Simulation summary

rev-vdW-DF2 predicts that SiH₂CH₃ on Si-terminated Mo₃Si(110) with 7.4 Br atoms per nm² preadsorbed (simulation cell of 1.35 nm² in the surface plane) has a shortest bond from adsorbate Si to surface Mo of 2.49 Å, a shortest bond from adsorbate Si to surface Si of 2.60 Å, a shortest bond from adsorbate H to surface Mo of 1.77 Å, a C-H bond length within the adsorbate of 1.10 Å, a C-Si bond length within the adsorbate of 1.86 Å and a Si-H bond length within the adsorbate of 1.74 Å.